Calculated properties

Within r²SCAN, NbZn2Si (space group P4/mmm, no. 123) is found to have a resistivity times mean free path, ρλ (in the basal plane) of 7.553 10⁻¹⁶ Ω m² and a resistivity times mean free path, ρλ (along c) of 12.16 10⁻¹⁶ Ω m².